Compound & Space group & System & Functional & Electron affinity χ [eV] \\
\hline
lead sulphide & - & two-dimensional structure & RPBE & 2.47 \\
calcium zirconium oxide(11$\bar{2}$0) surface & P3m1 & 3.5 Å film & HSE06@PBE & 1.48 \\